First-principles data

OFR2 gives C20H20F6O4PS12 (P-1) (at 1 GPa) an electronic density of states near the Fermi level (within about 0.4 eV) of 0.066 states/eV per atom.
r²SCAN predicts that orthorhombic-I zirconium(IV) oxide (Pbca) (-0.8% (001) biaxial strain) has a calculated band gap of 4.33 eV. In experiments on unstrained ZrO2 (phase not stated), the band gap is 5.8 eV (indirect).
EAM (force field) predicts that Ti3Co4 (I4/mmm) has an elastic stiffness coefficient c44 of 90.88 GPa, a VRH Poisson's ratio of 0.361, a polycrystalline longitudinal elastic wave velocity vl of 5.462 km s⁻¹, an aggregate shear-wave velocity VS of 2.547 km s⁻¹ and a Debye temperature from elastic constants of 356.9 K.
r²SCAN predicts that ZnGaAlS4 (I-4) (-1.2% biaxial strain in the (001) plane) has a strain component in the direction normal to (001) of 1.151 %.